1. BaScIO6 in P312: r2SCAN with spin–orbit coupling spin-orbit-induced spin splitting in the valence band 0.00 meV, CB spin splitting 0.00 meV
2. Al$_{4}$AuAg$_{3}$Ca$_{2}$ in #115: r2SCAN (remark: metallic, and in good metals electrons carry most of the heat) ratio of bulk modulus to shear modulus 2.93, longitudinal wave speed c$_{L}$ 4.30 km/s, v$_{t}$ 2.08 km/s, average elastic wave velocity v$_{m}$ 2.34 km/s, Debye temperature θ$_{D}$ 254 K, amorphous limit of the lattice thermal conductivity 0.63 W m-1 K-1
3. Al$_{4}$ScY$_{3}$ in #123: r2SCAN mean atoms-in-molecules (AIM) basin volume for Y 17.7 Å^3, mean atoms-in-molecules (AIM) basin volume for Sc 12.9 Å^3, mean atoms-in-molecules (AIM) basin volume for Al 28.2 Å^3
4. HfMg$_{4}$Sc in #123: r2SCAN (remark: metallic, and in good metals electrons carry most of the heat) ratio of bulk modulus to shear modulus 1.47, longitudinal wave speed c$_{L}$ 5.04 km/s, v$_{t}$ 3.01 km/s, average elastic wave velocity v$_{m}$ 3.33 km/s, Debye temperature θ$_{D}$ 353 K, amorphous limit of the lattice thermal conductivity 0.78 W m-1 K-1